First-principles data

According to r²SCAN+rVV10, the polar Pca2₁ phase of HfO2 with 3.12 cat.% Mg and compensating vacancies on 1.56% of O sites (clamped to the polar phase's (111) plane at +1% biaxial strain, in its own lowest orientation, one quasi-random Hf31MgO63 cell) has an effective number of nearest neighbors of Mg of 5.5, an average bond distance of Mg to its bonded neighbors of 2.115 angstrom, an effective number of nearest neighbors of Hf of 6.7, an average bond distance of Hf to its bonded neighbors of 2.134 angstrom, an effective number of nearest neighbors of O of 3.4 and an average bond distance of O to its bonded neighbors of 2.133 angstrom.